Calculated properties

crystal & system & functional & remark & isotropic ¹⁷O hyperfine coupling [MHz] & principal ¹⁷O hyperfine value (smallest in size) [MHz] & principal ¹⁷O hyperfine value (middle in size) [MHz] & principal ¹⁷O hyperfine value (largest in size) [MHz] \\
\hline
non-crystalline InGaZnO4 & O atom (neighbours Ga at 1.79 Å (which has 4 O), Ga at 1.85 Å (3 O), Zn at 1.95 Å (4 O); 3.06 Å from the defect) at an O vacancy holding one H (charge 0; as H on metal; the missing O was bonded to 1 Ga and 2 Zn; nearest metals Zn at 1.8 Å, Ga at 1.9 Å, Zn at 2.0 Å, Zn at 2.7 Å and Zn at 3.3 Å) & HSE06 on r2SCAN geometries & not checked against measurements; a learned potential made the glass; it may ionize in a larger cell; this form is never the stable one in HSE06 & -83.2 & -75.1 & -75.7 & -98.7 \\
amorphous In-Ga-Zn oxide (In:Ga:Zn = 1:2:1) & O atom (neighbours Ga at 1.93 Å (which has 4 O), Ga at 1.97 Å (4 O), In at 2.34 Å (5 O), In at 2.36 Å (6 O); 3.12 Å from the defect) at an O vacancy holding one H (charge 0; as H on metal; the missing O was bonded to 1 In, 1 Ga and 1 Zn; nearest metals Zn at 1.7 Å, Ga at 2.0 Å, In at 2.6 Å, Ga at 3.1 Å and Ga at 3.3 Å) & HSE06 on r2SCAN geometries & not checked against measurements; a learned potential made the glass; it may ionize in a larger cell; this form is never the stable one in HSE06 & -49.1 & -40.7 & -41.1 & -65.5 \\
amorphous indium-zinc oxide (5:1 In:Zn) & O atom (neighbours Zn at 1.86 Å (which has 3 O), In at 2.07 Å (5 O), In at 2.13 Å (5 O); 2.74 Å from the defect) at interstitial H (charge 0; as H on metal; nearest metals Zn at 1.8 Å, In at 2.2 Å, In at 2.8 Å, In at 3.0 Å and Zn at 3.1 Å) & HSE06 on r2SCAN geometries & a learned potential made the glass; the structure isn't a minimum in HSE06; this form is never the stable one in HSE06 & -7.6 & 0.7 & 1.1 & -24.5 \\
amorphous gallium-zinc oxide (5:1 Ga:Zn) & O atom (neighbours Ga at 1.81 Å (which has 4 O), Ga at 1.85 Å (5 O), Zn at 1.95 Å (4 O); 3.09 Å from the defect) at an O vacancy holding one H (charge 0; as H on metal; the missing O was bonded to 2 Ga and 2 Zn; nearest metals Zn at 1.8 Å, Ga at 1.9 Å, Ga at 2.0 Å, Zn at 2.2 Å and Ga at 3.3 Å) & HSE06 on r2SCAN geometries & not checked against measurements; a learned potential made the glass; it may ionize in a larger cell; this form is never the stable one in HSE06 & -64.6 & -54.1 & -54.7 & -85.1 \\
amorphous indium-gallium oxide (2:1 In:Ga) & O atom (neighbours In at 2.14 Å (which has 3 O), In at 2.18 Å (5 O), In at 2.19 Å (6 O), In at 2.39 Å (6 O); 2.81 Å from the defect) at an O vacancy holding one H (charge 0; as H on metal; the missing O was bonded to 2 In and 2 Ga; nearest metals Ga at 1.9 Å, Ga at 2.1 Å, In at 2.2 Å, In at 2.6 Å and Ga at 3.4 Å) & LAK on r2SCAN geometries & not checked against measurements; a learned potential made the glass; the structure isn't a minimum in HSE06; it may ionize in a larger cell; this form is never the stable one in HSE06 & -92.0 & -78.0 & -78.0 & -121 \\
amorphous In-Ga-Zn oxide (In:Ga:Zn = 10:1:1) & O atom (neighbours In at 2.16 Å (which has 5 O), In at 2.30 Å (6 O), In at 2.30 Å (4 O), In at 2.40 Å (5 O), In at 2.48 Å (5 O); 2.68 Å from the defect) at an O vacancy holding one H (charge 0; as H on metal; the missing O was bonded to 2 In and 1 Ga; nearest metals Ga at 2.1 Å, In at 2.4 Å, In at 2.8 Å, In at 3.2 Å and In at 3.5 Å) & HSE06 on r2SCAN geometries & not checked against measurements; a learned potential made the glass; it may ionize in a larger cell; this form is never the stable one in HSE06 & -54.7 & -46.0 & -46.3 & -71.8 \\
amorphous In-Ga oxide (In:Ga = 1:2) & O atom (neighbours Ga at 1.93 Å (which has 4 O), Ga at 1.96 Å (3 O), Ga at 2.05 Å (4 O), In at 2.31 Å (5 O); 3.44 Å from the defect) at an O vacancy holding one H (charge 0; as H on metal; the missing O was bonded to 2 In and 2 Ga; nearest metals Ga at 1.7 Å, Ga at 2.3 Å, In at 2.4 Å, In at 2.6 Å and Ga at 3.6 Å) & HSE06 on r2SCAN geometries & not checked against measurements; a learned potential made the glass; it may ionize in a larger cell; this form is never the stable one in HSE06 & -96.0 & -87.0 & -87.0 & -115 \\